Computed values

[r2SCAN] O interstitial near the SiO₂–Si(001) interface, 0.4 Å into the Si from interface 1, bonded to 2 Si at charge +2, bonded to 2 Si at charge -2 (remark: one site in one model; one charge is only metastable; includes a wider rearrangement of the stack; its rebonding leaves an atom further out short of a bond; the same calculation in HSE06 missed its lab check): ε(-1/-2) − E_VBM, Si = 1.05 eV
[r2SCAN] Si dangling bond backed by N_2O, with added S, in the interface region of Si₄O₅N₂ on a Si(001) substrate, 1.9 angstroms inside the Si₄O₅N₂ (amorphous) from interface 1 (remark: one site in one model; a lower structure may be missing; the same calculation in HSE06 missed its lab check): ε(0/-1) − E_VBM, Si = 0.16 eV